compound; symmetry; system; theory; remark; result
Be-substituted m-phase ZrO2 (P21/c) with a Be cation fraction of 3.12% and a compensating O-vacancy fraction of 1.56%; -; film constrained in plane to the (001) net of the polar phase, biaxially strained by -2%, own lowest-energy orientation, alloy modeled by one Zr31BeO63 SQS; r²SCAN+rVV10; -; "Be effective coordination number 3.0; mean interatomic distance from Be to its bonded neighbors 1.563 Å; Zr effective coordination number 6.6; mean interatomic distance from Zr to its bonded neighbors 2.123 Å; O effective coordination number 3.2; mean interatomic distance from O to its bonded neighbors 2.094 Å"
reaction NbCp(CO)4(g) + 2 SiH4(g) → NbSi2(s) + 5/3 CH3CCH(g) + 4 CO(g) + 19/6 H2(g); -; -; RPBE//rev-vdW-DF2; this method missed its lab check, putting depositions too far uphill; "electronic energy change of the reaction, ΔE 3.64 eV; Gibbs free energy of reaction at 200 °C and 1 bar partial pressure of each gas -0.54 eV; Gibbs free energy of reaction at 300 °C and 1 bar partial pressure of each gas -1.35 eV; Gibbs free energy of reaction at 400 °C and 1 bar partial pressure of each gas -2.15 eV"
isolated neutral Na–Mo atom pair; -; lowest-energy state found, with respect to the isolated atoms; scalar-relativistic PBE0; not checked against measurements; "interatomic potential at 0.2 Å 8699.9 eV; interatomic potential at 0.25 Å 5384.9 eV; interatomic potential at 0.3 Å 3505.8 eV; interatomic potential at 0.35 Å 2398.9 eV; interatomic potential at 0.4 Å 1714.4 eV; interatomic potential at 0.45 Å 1261.8 eV"
gas-phase conversion of SiCl(CH3)3 to SiCl(CH3)2(NHNH2) via protonolysis by N2H4 with release of CH4; -; -; PBE0-D3(BJ)//ωB97X-D3(BJ); the same calculation in ωB97M-V missed its lab check on activation energies; enthalpy of the singlet transition state relative to the separated reactants at 298 K 202.0 kJ mol⁻¹
adsorbed Si2Cl6 on a fluorinated monoclinic HfO2 (-111) surface carrying 18.3 F atoms per nm²; -; molecularly adsorbed at 0.76 per nm²; rev-vdW-DF2//r²SCAN+rVV10; "not checked against measurements; the surface is metastable, as it has a lower form"; adsorption energy, defined as E(adsorbate/surface) − E(surface) − E(free adsorbate) -0.41 eV
V_O point defect at the 180° DW on (010) in o-Hf0.5Zr0.5O2 (Pca2_1); -; with the tetragonal pattern reversed and the polar layers in register, which is locally Pbca, cations ordered in planes that alternate along c, at +1% biaxial strain across the polar axis, charge 0, defect at (0.25, 0.25, 0.25) of the non-polar parent's cell, 4-fold O site, one defect per 53 Å² of wall; r²SCAN on r²SCAN+rVV10 geometries; not checked against measurements; "binding energy of the defect to the domain wall, positive for attraction 0.015 eV; abs(ΔE) between the two domains 0.017 eV"
Cl at the Σ19 (116)[1-10] symmetric tilt grain boundary in bcc Mo; -; one solute atom per 0.61 nm²; RPBE; only its sign in r2SCAN was checked against measurements; Rice-Wang change in work of separation per solute atom, solute left in its as-cleaved position (negative if embrittling) -3.40 eV
zincblende boron phosphide; F-43m; P-site F (F(P)), q = +1, S = 1/2, F relaxed off-site, no electron-phonon scattering, defect density 1e20 cm⁻³; r²SCAN + T-matrix and Boltzmann transport; "this method missed its lab check on dopants that give free carriers; leaves out scattering by the defect's spin or reorientation"; "lattice thermal conductivity reduction at room temperature 72 %; thermal resistivity increment ΔW (300 K) 5.6 m K/kW"
Ni-site Sn at the (110) twin boundary in NiSi (MnP structure type); -; 0.68 nm² per solute atom; DFT-PBEsol; "not checked against measurements; the fracture surfaces are metastable"; ΔW_sep per solute atom (Rice-Wang), solute at the most stable site of either fracture surface, negative for embrittlement -3.89 eV
GaN (P63mc) with Mg on 6.25% of the Ga sites (2.7×10²¹ cm⁻³); -; periodic array of neutral dopants, at the undoped r2SCAN lattice, no spin-orbit coupling; DFT-r2SCAN; the same calculation in HSE06 missed its lab check; calculated doped-minus-undoped band gap difference using the host-like band edges 0.079 eV
pristine (100) surface of TiN; -; reaction HfCpCl3 → Hf(C5H5)Cl2* + Cl* (HfCpCl3 = trichloro(cyclopentadienyl)hafnium), surface cell area 1.16 nm², p = 10 Pa; transition-state theory on r²SCAN+rVV10; this method missed its lab check on sticking probabilities; "kB T² d ln k/dT for the reaction from the adsorbed state at 250 °C 0.51 eV; lg(A/s⁻¹) for the forward reaction of the adsorbed reactant, T = 250 °C 12.9; log10[k(250 °C)/s⁻¹] for the adsorbed precursor state reacting 8.0; log10 of the reverse rate constant in s⁻¹ at 250 °C 8.5; log10(r_fwd / s⁻¹) per site at 250 °C, reverse reaction neglected 4.1"
regular As-As bond near the Al2O3/As-terminated In0.5Ga0.5As(001) interface; -; 1.2 Å into the In0.5Ga0.5As from interface 1, the upper As-terminated (001) face of In0.5Ga0.5As against Al2O3, at a site bonded to 1 As + 1 Ga + 1 In; DFT-HSE06; one site in one model; "M_tot (spin) for charge state +1 1 μB; shortest As···As separation across the vacancy, charge state +1 4.29 Å; largest atomic Hirshfeld spin population, on As, charge state +1 0.66 μB"
gas-phase dissociative ionization e⁻ + AlHMe → AlMe + H⁺ + 2 e⁻; -; -; r²SCAN-D4//ωB97X-D3(BJ); not checked against measurements; minimum energy thermochemically required for the reaction at 0 K 15.81 eV
tetragonal SrTiO3; I4/mcm; vacancy of O, charge +2, on the O site with 2 Ti at 1.96 Å and 4 Sr at 2.76 Å; DFT-r2SCAN; -; "average net Bader charge of 2 titanium atoms at a distance of 2.1 Å from the defect centre 2.20 e; average net Bader charge of 8 oxygen atoms at a distance of 2.6 Å from the defect centre -1.32 e; average net Bader charge of 2 strontium atoms at a distance of 2.8 Å from the defect centre 1.62 e; average net Bader charge of 2 strontium atoms at a distance of 2.9 Å from the defect centre 1.62 e; average net Bader charge of 2 oxygen atoms at a distance of 3.9 Å from the defect centre -1.25 e; q_Bader(O) for one atom 5.4 Å from the defect center -1.28 e"
gaseous Hf(NMe2)2(OH); -; name: bis(dimethylamido)(hydroxo)hafnium; binary-encounter-Bethe (BEB) theory on Hartree-Fock orbitals with an ωB97M-V threshold; "not checked against measurements; Hartree-Fock's electronic state may differ from DFT's"; "total electron-impact ionization cross section at the peak 22.0 Å²; electron ionization (EI) cross-section peak energy 75 eV"
methylated amorphous SiO2 with 2.8 Si-CH3/nm² and 1.4 OH/nm² (model of SiOCH); -; "reaction O-[C3H9Si]* + Ta(NMe2)5 → O-Ta(NMe2)4* + [C3H9Si]NMe2 (Ta(NMe2)5 = pentakis(dimethylamido)tantalum) at a full inhibitor layer of (dimethylamino)trimethylsilane (bound by SiMe3(NMe2) + H* → SiC3H9* + C2H7N; 0.7 per nm²), supercell area of 1.45 nm²"; ωB97M-V//r²SCAN+rVV10; "not checked against measurements; one patch of a glass that a learned potential made; the slab may have a lower form"; energy change of reaction from isolated reactants to adsorbed products -0.83 eV
the gas-phase oxidative addition Rh(C2H4)Cp + SiH2Cl2 → RhH(SiHCl2)(C2H4)Cp; -; -; collision theory for hard spheres 5 Å across; "not checked against measurements; no saddle was found, and the real rate may be far lower; may be far slower at low pressure"; "log10 rate constant (upper bound, cm3 molecule-1 s-1, 100 °C, high-P limit) -9.6; log10 rate constant (upper bound, cm3 molecule-1 s-1, 200 °C, high-P limit) -9.5; log10 rate constant (upper bound, cm3 molecule-1 s-1, 300 °C, high-P limit) -9.5; log10 rate constant (upper bound, cm3 molecule-1 s-1, 400 °C, high-P limit) -9.4"
Si(100)-2×1 surface saturated with H–Si–Si–OH dimers, all oriented the same way within a row; -; "Cl atom (in Cl2HSi; bonded to Si; one of 2 alike) of reacted SiHCl3 (split into Cl2H2OSi (with OH from the slab, with no bond to the surface) and Cl (on Si)), adsorbed at a surface density of 0.85 × 10¹⁴ per cm²"; r²SCAN+rVV10; other products may be lower; "Cl-Si bond distance 2.04 Å; vertical distance above the highest heavy atom of the adsorbate-free surface 2.5 Å"
disilicon dinitride oxide (Si2N2O); Cmc21; O–vacancy defect pair (O(N)–V(Si)), charge 0, spin 1/2, about C1 symmetry, nucleus: N with 1 N at 1.39 Å and 2 Si at 1.85 to 1.93 Å, with the most spin; DFT-HSE06; -; "¹⁴N isotropic hyperfine coupling constant 27.2 MHz; b(¹⁴N) in A∥ = a + 2b 29.1 MHz; quadrupolar coupling constant CQ for nitrogen-14 3.78 MHz; electric field gradient asymmetry parameter 0.74; ∫(ρ↑ − ρ↓) dV over the atom's Voronoi cell 0.545 electrons; s-orbital spin population in the atom's PAW sphere 0.016 electrons"
gas-phase reaction Zr(NMe2)2(OiPr)2 → Zr(NMe2)(OiPr)2 + NMe2; -; -; a collision-limit estimate on ωB97M-V//PBE0-D3(BJ); not checked against measurements; "maximum possible log10 k∞ at 200 °C, k∞ in s⁻¹ -19.7; maximum possible log10 k∞ at 300 °C, k∞ in s⁻¹ -12.8; maximum possible log10 k∞ at 400 °C, k∞ in s⁻¹ -7.9"
tetragonal (P42/nmc) Hf0.5Zr0.5O2 with Y on 6.25% of the cation sites and compensating vacancies on 1.56% of the O sites; -; clamped to the polar phase's (111) plane at +1% biaxial strain, in its own lowest orientation, one quasi-random Hf15Zr15Y2O63 cell; r²SCAN+rVV10; the tetragonal cell is distorted, and is tetragonal only on average; "Y effective coordination number 7.6; mean interatomic distance from Y to its bonded neighbors 2.320 Å; Hf effective coordination number 6.5; mean interatomic distance from Hf to its bonded neighbors 2.132 Å; Zr effective coordination number 6.6; mean interatomic distance from Zr to its bonded neighbors 2.149 Å"
isolated neutral Ca–Ba atom pair; -; lowest state found, V(r)/(Z_1Z_2e²/4πε_0r); scalar-relativistic r²SCAN; "not checked against measurements; the basis may hold a barely bound electron too tightly"; screening function χ at an internuclear separation of 0.6 Å 0.0392
the gas-phase dissociative ionization e⁻ + SiF2(SMe) → SiF(SMe)⁺ + F + 2 e⁻; -; -; PBE0-D3(BJ)//ωB97X-D3(BJ); not checked against measurements; minimum energy thermochemically required for the reaction at 0 K 13.49 eV
gaseous W(NH3); -; name: amminetungsten; ωB97M-V//ωB97X-D3(BJ); -; "W 6s contribution to the orbital from which the electron is removed in vertical ionisation 86 %; W 5d contribution to the orbital from which the electron is removed in vertical ionisation 6 %; RMS radius of the vertically ionized orbital 2.1 Å"
chlorine at a coherent Σ3 (111)[1-10] twin boundary in face-centered cubic copper; -; Cu-site substitution, solute areal density 6.02 nm⁻²; r²SCAN + Landauer transport; "this method missed its lab check on pure metals' clean boundaries; the solute hardly binds there; the solute's site lies off the boundary plane; the solute changed the boundary's structure; the solute may have parted the grains; may not be converged"; "solute contribution to the specific grain boundary resistance 6.21 fΩ m²; areal resistance 6.24 fΩ m²; average reflection probability R 87.4 %; Landauer conductance per unit cross-sectional area 0.1402 ×10¹⁵ S/m²"
reaction CO* → C* + O* on Al/Ni-terminated NiAl(110) precovered with 4.3 CO per nm²; -; A = 0.94 nm²; rev-vdW-DF2; this method missed its lab check on clean surfaces' barriers; "Ea from the adsorbed reactant 1.63 eV; reverse reaction barrier with respect to separately adsorbed products 2.03 eV; apparent activation barrier, referenced to the gas-phase reactant 0.38 eV; change in transition-state energy from the clean surface, with both energies relative to the gas 0.11 eV"
β-Si3N4(0001) with 6.0 × 10¹⁴ F/cm² and 6.0 × 10¹⁴ NH/cm²; -; "etch step (*N)2SiF2 + HF(g) → (*N)SiF3 + *NH (HF breaking the Si-N back bond; once the site has reacted with 1 HF; the site also has a dative bond to *NH2), in-plane cell area of 1.50 nm²"; HSE06-D3(BJ)//r²SCAN+rVV10 with a CCSD(T) cluster correction; "not checked against measurements; a lower adsorbed state, with the proton already passed, may exist"; adsorption energy E_ads before reaction (negative = exothermic) -0.29 eV
gas-phase reaction MoCp2H2 → MoCp2 + H2; -; -; PBE0-D3(BJ); not checked against measurements; "enthalpy change of the reaction at 298 K 111.7 kJ mol⁻¹; molar reaction entropy Δ_rS_m at 298 K and 1 bar 155 J/(mol K)"
GaN(10-10) (clean surface); -; "etch step (*N)2(*NCl)GaCl → the surface without it + GaCl(g) (GaCl leaving; once the site has reacted with 1 Cl2), in-plane cell area of 0.99 nm²"; HSE06-D3(BJ)//r²SCAN+rVV10; "not checked against measurements; it's only for a move to another site; the product is barely a minimum"; reaction energy (to the adsorbed products, before desorption) 3.49 eV
β-gallia; C2/m; C in an interstitial position (C(i)), charge +3, spin 1/2, about Cs symmetry, nucleus: Ga with 6 O at 1.87 to 2.16 Å, 2.56 Å from the atom with the most spin; PBEsol on HSE06 geometries; "this charge is never the stable one; the sign means little, as η is near 1"; nuclear quadrupole coupling constant (NQCC) of gallium-69 21.3 MHz
reaction Ru(dmbd)(CO)3(g) + 10 N2O(g) → Ru(s) + 4 CO2(g) + 5 CO(g) + 5 H2(g) + 10 N2(g); -; dmbd: 2,3-dimethylbutadiene; CCSD(T) with measured sublimation enthalpies; -; reaction enthalpy ΔH at T = 298 K -26.11 eV
gaseous V(OH); -; name: hydroxovanadium; binary-encounter-Bethe (BEB) theory on Hartree-Fock orbitals with an ωB97M-V threshold; "not checked against measurements; Hartree-Fock's electronic state may differ from DFT's"; "total electron-impact ionization cross section Q_ion(8 eV) 0.321 Å²; total electron-impact ionization cross section Q_ion(10 eV) 0.845 Å²; total electron-impact ionization cross section Q_ion(12 eV) 1.27 Å²; total electron-impact ionization cross section Q_ion(15 eV) 2.09 Å²; total electron-impact ionization cross section Q_ion(20 eV) 3.28 Å²; total electron-impact ionization cross section Q_ion(30 eV) 4.70 Å²"